{"compound": "S at the Σ5 (210)[001] symmetric tilt grain boundary in fcc Ag", "system": "one solute atom per 0.75 nm²", "method": "r2SCAN", "remark": "not checked against measurements", "free-surface segregation energy from a substitutional site in bulk Ag (negative if bound) (solute left where the cleavage finds it) [eV]": -1.24}